Calculated properties

Calculations on the reaction RuO4 → RuO3* + O* at a full inhibitor layer of 3-hexyne (bound by hexyne → C6H9* + ½ H2; 3.2 per nm²) on clean (0001) facet of Ru (1.57 nm² cell) with r2SCAN+rVV10 (remark: not checked against measurements) yield a reaction energy with the products still adsorbed, referenced to the separated reactants of -3.90 eV.
Calculations on C on O's site next to interstitial H in α-Al2O3 (space group R-3c) (charge 0, spin 1/2, about C1 symmetry, nucleus: O with 4 Al at 1.86 to 1.99 Å, 2.72 Å from the atom with the most spin) with DD-PBE0 on HSE06 geometries yield an isotropic hyperfine parameter a for ¹⁷O of -13.8 MHz, an axial component of the ¹⁷O hyperfine tensor, (A∥ − A_iso)/2 of -5.71 MHz, a ¹⁷O CQ of 2.53 MHz and a net unpaired spin inside the atomic Voronoi polyhedron of 0.033 electrons.
Calculations on gaseous Ge(GeH3)Cl3⁻ (doublet, anion of: trichloro(germyl)germane) with ωB97X-D3(BJ) yield a largest Cl-Ge-Ge angle (at the central atom) of 101 degrees.
With scalar-relativistic LDA, we obtain for the isolated neutral Ar–Cu diatomic system (lowest electronic state found, relative to the separate atoms) (remark: not checked against measurements) an energy relative to the separated atoms at R = 0.5 Å of 998.7 eV, an energy relative to the separated atoms at R = 0.6 Å of 539.4 eV, an energy relative to the separated atoms at R = 0.7 Å of 296.7 eV, an energy relative to the separated atoms at R = 0.8 Å of 172.8 eV, an energy relative to the separated atoms at R = 0.9 Å of 106.3 eV and an energy relative to the separated atoms at R = 1 Å of 67.61 eV.
Calculations on an unsupported 0.44-nm-thick nanosheet with (11-20) faces, made of NTa (space group P-6m2) (3 atomic layers) with PBEsol on rescaled r2SCAN geometries yield a max. site magnetic moment of 0.32 Bohr magnetons, a minimum atomic magnetic moment m_min (negative when opposite to the largest moment) of 0.00 Bohr magnetons and a net magnetic moment per 6-atom cell (sum of atomic moments) of 0.70 Bohr magnetons.
With HSE06 on r2SCAN+rVV10 geometries, we obtain for Ga-Ta co-doped m-Hf0.5Zr0.5O2 (P21/c), 3.12 cat% Ga and 3.12 cat% Ta (stress-free, one quasi-random Hf15Zr15GaTaO64 cell) (remark: not checked against measurements) a calculated energy band gap (counting any defect levels) of 5.20 eV.
With PBEsol, we obtain for 3-atom Ir nanocluster on ML h-BN (unreacted with the surface) (remark: the same calculation in r2SCAN+rVV10 missed its lab check) an energy of the heaped or upright form less the flat-lying form of -0.64 eV.
With r2SCAN, we obtain for C incorporated on the O sublattice (C_O) in low quartz (O2Si) (charge -1, C1 symmetry, atom: the defect's C, with 2 Si as neighbours) a highest local vibrational mode (LVM) frequency with only this atom allowed to move of 1039 cm^-1, an Einstein wavenumber along the intermediate principal axis (all other atoms fixed) of 523 cm^-1 and a lowest vibrational wavenumber from the single-atom partial Hessian (all other atoms frozen) of 332 cm^-1.
With rev-vdW-DF2, we obtain for CH3-precovered Mo(110) (7.1 CH3 per nm²) with adsorbed Al(CH3)3 (1.12 nm² cell) a maximum Al–C bond distance in the adsorbate of 1.98 Å.
Calculations on H_i in a-In-Zn-O (In:Zn = 1:1) (162-atom sample no. 2, Fermi level at the conduction band minimum, against ½H2) with HSE06 (remark: a learned potential made the glass; the activation energy is too high, to judge by measurements) yield a sum of the lowest formation energy and the long-range migration barrier, charge +1 of -0.14 eV.
With LAK, we obtain for MgCu2-type Al2La (remark: not checked against measurements) an areal ballistic conductance for transport normal to the (001) plane of 0.446 ×10¹⁵ S/m², an areal ballistic conductance for transport normal to the (110) plane of 0.442 ×10¹⁵ S/m², an areal ballistic conductance for transport normal to the (111) plane of 0.446 ×10¹⁵ S/m² and a ballistic conductance per area, mean over all planes of 0.446 ×10¹⁵ S/m².
With rev-vdW-DF2, we obtain for the conversion of adsorbed CCHCH2CCCH2CHC and adsorbed oxygen into adsorbed CCHCH2CCCHCHC and adsorbed OH on Ir(211) a C–H distance in the transition state, breaking bond of 1.39 Å, a dTS(H-O), forming bond of 1.24 Å, an abs(ν_imag) at the TS, rigid slab of 1421 cm^-1, a q_ads(TS), net Bader charge of -1.56 e and a zero-point energy correction to the forward activation energy of -0.14 eV.
With CCSD(T)//ωB97X-D3(BJ), we obtain for the gas-phase dissociative ionization e⁻ + SiMe2(CF3) → SiMe2⁺ + CF3 + 2 e⁻ (remark: not checked against measurements) a 0 K thermochemical limit for the reaction of 10.53 eV.
Calculations on the Si–F bond-breaking reaction in water between H3PO4 and the Si(SiH3)3–F cluster model of halogen-etched Si (3 further explicit waters, etchant at 1 mol/L, associative path) with PBE0-D3(BJ)/SMD//B3LYP-D4 (remark: this method missed its lab check; the change with temperature is unreliable) yield a log10(k_Eyring/s⁻¹) per bond at 80 °C with 1 mol/L etchant of 1.5 and a log10(k_Eyring/s⁻¹) per bond at 160 °C with 1 mol/L etchant of 1.6.
With RPBE ΔSCF on r2SCAN+rVV10 geometries, we obtain for a Ge atom (bonded to 4 F) of gaseous germanium tetrafluoride (GeF4) (isolated molecule) (remark: a 3p hole stands in for the 3d one) a Ge 3d5/2 XPS binding energy on the vacuum scale with single-line experimental calibration of 40.81 eV and a Ge 3d5/2 CLS relative to Ge coordinated to 4 H in an isolated GeH4 molecule of 3.96 eV.
With rev-vdW-DF2//r2SCAN+rVV10, we obtain for a neutral Be atom on Ga's site in bare GaN(10-10) (1.32 nm² cell) (remark: r2SCAN+rVV10 missed its lab check; a carrier lies partly on the slab's underside; may include the trapping of the dopant's carrier) an E(top layer) − E(layer 6) of -1.20 eV, a subsurface segregation energy from layer 6 to layer 2, negative if favored of -0.19 eV, a 6th-to-3rd-layer segregation energy, negative when segregation is favoured of -0.29 eV and a segregation energy from layer 6 to layer 4, negative if favorable of -0.03 eV.
With LAK on r2SCAN geometries, we obtain for an O atom (bonded to 1 In and 3 Ga; 3.58 Å from the defect) at an O vacancy (charge 0; the missing O was bonded to 1 In and 2 Ga; nearest metals Ga at 1.6 Å, Ga at 1.7 Å, In at 2.2 Å, In at 3.3 Å and Ga at 3.5 Å) in amorphous In-Ga oxide (In:Ga = 1:2) (remark: such values missed their lab check; a learned potential made the glass) a C_Q(¹⁷O) of 4.68 MHz.
Calculations on the vapor-phase conversion of WCl5 and AlH3 into WHCl4 and AlH2Cl by exchange of ligands with PW6B95-D3(BJ)//ωB97X-D3(BJ) (remark: not checked against measurements; strong spin-orbit coupling is left out) yield a reaction enthalpy ΔHr (298 K) of -74.9 kJ mol⁻¹.
Calculations on a doubly H-occupied O vacancy in amorphous gallium zinc oxide (Ga/Zn = 1/5) (mean over sites, Fermi level at the conduction band minimum, against ½O2 and ½H2) with DD-PBE0 (remark: a learned potential made the glass; not checked against measurements) yield a formation energy in charge state +2 of 4.21 eV and a formation energy in charge state 0 of 3.37 eV.
Calculations on gaseous TiEt (name: ethyltitanium) with ωB97M-V//ωB97X-D3(BJ) yield an energy of the optimised, rearranged cation relative to the vertically ionised molecule of -0.33 eV and an anion energy change on optimisation from the neutral molecule's geometry of -0.02 eV.
Calculations on layered hexagonal (held flat) AlN with Sc on 33.3% of the cation sites (clamped to the wurtzite phase's (0001) plane at -2% biaxial strain, one quasi-random Al32Sc16N48 cell) with HSE06 on r2SCAN+rVV10 geometries (remark: not checked against measurements) yield a highest occupied level with respect to that of the wurtzite film, using the anions for alignment of 1.61 eV and a CBM relative to the wurtzite film's CBM (anion-aligned) of -0.71 eV.
With PBEsol, we obtain for wurtzite Al0.83Sc0.17N with Y on 8.33% of the cation sites (stress-free, one quasi-random Al36Sc8Y4N48 cell, single domain) (remark: not checked against measurements) an elastic constant C11 of 293 GPa, an elastic constant C12 of 146 GPa, an elastic constant C13 of 125 GPa, an elastic constant C33 of 226 GPa and an elastic constant C44 of 92 GPa.
Calculations on the reaction Cl* + H* → HCl(g) (recombinative desorption) at neighbouring atoms of two dimers in one row (Ge-Cl and Ge-H) on otherwise H-covered Ge(001)-2×1, with one P atom as the first atom's partner in its dimer (no H on P, 2.56 nm² cell) with RPBE//r2SCAN+rVV10 (remark: r2SCAN+rVV10 missed its lab check on barriers; no saddle was found) yield an activation energy Ea of 1.54 eV.
With vdW-DF2, we obtain for Zr(NMe2)4 adsorbed on bare Cu(111) (coverage 0.67 per nm², intact) a shortest N-Cu bond length between adsorbate and surface of 2.22 Å.
Calculations on a Zn atom (bonded to 4 O; 3.68 Å from the defect) at an O vacancy holding one H (charge -1; as H on metal; the missing O was bonded to 1 Ga and 3 Zn; nearest metals Ga at 1.8 Å, Zn at 1.9 Å, Zn at 2.2 Å, Zn at 2.6 Å and Zn at 3.3 Å) in amorphous In-Ga-Zn oxide (In:Ga:Zn = 1:3:6) with LAK on r2SCAN geometries (remark: such values missed their lab check; a learned potential made the glass; metals trap two of the electrons, and in HSE06 such forms are almost never as stable as charge +1; the sign means little, as η is near 1) yield a nuclear quadrupole coupling constant C_Q of ⁶⁷Zn of -18.6 MHz.
With optB88-vdW//rev-vdW-DF2, we obtain for the conversion of adsorbed CH3CH2C(O)CHCHCHCH and adsorbed oxygen into adsorbed CH3CH2C(O)CCHCHCH and adsorbed OH on Co(0001) (remark: not checked against measurements) a reaction energy with each species adsorbed separately of 0.21 eV.
With HSE06, we obtain for a F–O defect pair (F_O–O_N) in sinoite (N2OSi2) (in its lowest form at each charge) (remark: not checked against measurements) a lowest of the three principal elastic dipole components, charge -2, Fermi level pinned to the VBM (positive = lattice dilation) of -13.2 eV, an intermediate principal value of the elastic dipole tensor (positive = expansive) for charge state -2, Fermi level at the VBM of 11.1 eV and a maximum eigenvalue of the elastic dipole tensor Pij for q = -2 and EF = E_VBM (positive = expansive) of 20.1 eV.
With LAK on r2SCAN geometries, we obtain for Sb-doped 3C-SiC (F-43m) with 6.25% of the C sites substituted (3.0×10²¹ cm⁻³) (periodic array of neutral dopants, at the undoped r2SCAN lattice, no spin-orbit coupling) (remark: not checked against measurements) an rms electron–impurity matrix element times supercell volume at momentum transfer 1.44 Å⁻¹, 0.00 eV from the band edge of 150 eV Å³.
With RPBE-D3//r2SCAN+rVV10, we obtain for ZnMe2 adsorbed on hydroxylated wurtzite ZnO(10-10), with 3.0 terminal OH, 3.0 bridging OH and 3.0 H2O per nm² (coverage 0.75 per nm², intact) (remark: not checked against measurements) an adsorption energy, defined as E(adsorbate/surface) − E(surface) − E(free adsorbate) of -0.52 eV.
Calculations on HfO2 (polar orthorhombic, Pca2_1) with Si on 6.25% of cation sites, dopants filling adjacent cation planes in turn, the planes perpendicular to the orthorhombic c axis of the polar phase (stress-free, Hf30Si2O64 cell, single domain, axis 1 the long one and 3 along the polarization as counted from fluorite) with r2SCAN (remark: not checked against measurements) yield an elastic constant C44 of 83 GPa, an elastic constant C55 of 47 GPa and an elastic constant C66 of 102 GPa.
Calculations on N on O's site next to interstitial Cu in monoclinic HfO2 (space group P21/c) (in its lowest form at each charge) with HSE06 (remark: the supercell may bias an open shell's anisotropy; not checked against measurements) yield a lowest of the three principal elastic dipole components, charge +1, Fermi level pinned to the VBM (positive = lattice dilation) of 2.4 eV, an intermediate principal value of the elastic dipole tensor (positive = expansive) for charge state +1, Fermi level at the VBM of 9.6 eV and a maximum eigenvalue of the elastic dipole tensor Pij for q = +1 and EF = E_VBM (positive = expansive) of 16.1 eV.
With ωB97X-D3(BJ), we obtain for the vapor-phase conversion of MoO2Br2 and BCl3 into MoO2BrCl and BBrCl2 by exchange of ligands a TS entropy at 298 K and 1 bar relative to separated reactants (singlet pathway, step 2 of 2) of -169.7 J/(mol K) and a ZPE contribution to ΔH‡ referenced to infinitely separated reactants (singlet channel, step 2 of 2) of 0.5 kJ mol⁻¹.